First-principles data

PBEsol gives YSc$_{2}$InN$_{4}$ (I$\bar{4}$m2) a hole mass (harmonic mean over directions) of 0.392 m_e, a shear modulus (Hill average) of 125.9 GPa, a Young's modulus (Hill average) of 309.0 GPa, an elastic constant C11 of 338.5 GPa and an elastic constant C12 of 109.9 GPa.

HLE16 predicts that Ag$_{3}$AuTeSe (R3) has a hole mass (harmonic mean over directions) of 1.269 m_e.

r2SCAN+rVV10 predicts that GaAl6As7 (I-4m2) has a hole mass (harmonic mean over directions) of 0.252 m_e.

r2SCAN+SOC gives Pb$_{2}$Sn$_{2}$ZnTe$_{5}$ (P3m1) a hole mass (harmonic mean over directions) of 0.242 m_e.

PBEsol predicts that Sr$_{2}$CdB$_{2}$O$_{6}$ (C2/m) (remark: doubtful) has a hole mass (harmonic mean over directions) of 1.529 m_e.

PBEsol predicts that SrGeNb2O8 (C2/m) has a hole mass (harmonic mean over directions) of 1.530 m_e, a shear modulus (Hill average) of 29.13 GPa, a Young's modulus (Hill average) of 73.09 GPa, a Poisson's ratio (Hill average) of 0.255 and a longitudinal speed of sound in a polycrystal of 4.498 km/s.

HISS predicts that Cs$_{3}$LaSc$_{2}$S$_{6}$ (Cm) (remark: doubtful) has a hole mass (harmonic mean over directions) of 0.739 m_e.

LDA predicts that MgSbSe$_{2}$Br (C2/m) (remark: doubtful) has a hole mass (harmonic mean over directions) of 1.016 m_e.